When a surface Mo atom (bonded to 2 O and 10 Mo, and to O of the adsorbate; 1.1 Å below the adsorbate-free surface's top heavy atom) beside reacted W(CO)6 (split into C5O5W (on Mo and O) and CO (on Mo)) on p(2×1)-O/Mo(110) (0.5 ML, threefold hollow) (coverage 0.89 per nm²) is calculated with r2SCAN on r2SCAN+rVV10 geometries (remark: other products may be lower), the ground-state Bader charge of Mo is 0.68 e and the QTAIM charge of Mo in the presence of the core hole, including the hole's charge is 0.22 e.